Simulation summary

Calculations on MgOSc2 [P6_3/mmc, hexagonal] with r²SCAN yield a resistivity at 300 K of 27 μΩ cm. Calculations on GeS2 [P63mc] (temperature: 300, mass of: Ge, mass: 118.7) with Boltzmann equation in r2SCAN+rVV10, with Ge's mass set to 118.7 yield a share of the lattice thermal conductivity that is tunnelling between modes at 300 K by the Boltzmann equation in r2SCAN, with one element's mass changed of 1.34 %, a share of the heat-carrying phonons' scattering that is by four-phonon collisions at 300 K by the Boltzmann equation in r2SCAN, with one element's mass changed of 3.7 %, a free path beyond which half of the heat is carried at 300 K by the Boltzmann equation in r2SCAN, with one element's mass changed of 56.4 nm, a lattice thermal conductivity along a at 300 K by the Boltzmann equation in r2SCAN, with one element's mass changed of 11.39 W/(m K), a lattice thermal conductivity along b at 300 K by the Boltzmann equation in r2SCAN, with one element's mass changed of 11.39 W/(m K) and a lattice thermal conductivity along c at 300 K by the Boltzmann equation in r2SCAN, with one element's mass changed of 1.72 W/(m K). Calculations on AlGaSb2 (11-20) [R3m, rhombohedral] with r2SCAN+rVV10 yield an ionization potential of 4.9 eV. Calculations on delafossite AgLuO2 (01-15) with r²SCAN yield a surface energy of 1.1 J/m². Calculations on Sr2AuBi [Fm-3m] with r2SCAN+rVV10 yield a bulk modulus of 41 GPa. Calculations on β-NaFeO2-type MgN2Si with phonons at Γ and the response to a field (r2SCAN) yield a static permittivity, as AMSET was given it of 8.3 and a polar phonon's effective energy of 101 meV. With r²SCAN, we obtain for Ag2AlGaSe4 [I-4, tetragonal] an electronic permittivity by r2SCAN of 6.83. Calculations on BeNi3Sc2 (02-21) [R-3m, rhombohedral] (NM calculation) with r²SCAN yield a work function of 3.9 eV.